[DFT (PBEsol)] Cd7ZnS8 (space group P3m1), -0.8% biaxial strain in the (11-20) plane: electron effective mass = 0.13 m_e
[DFT (PBE)] Li2CdSiSe4 (space group I-4), +2.4% biaxial strain in the (001) plane: electron effective mass = 0.26 m_e
[DFT (PBE)] Ga3AlAs4 (space group Amm2), at 8 GPa (remark: doubtful): electron effective mass = 0.08 m_e
[DFT (PBE)] cobalt antimony sulfide (CoSbS) (space group P213), -1% uniaxial strain along [001]: electron effective mass = 4.53 m_e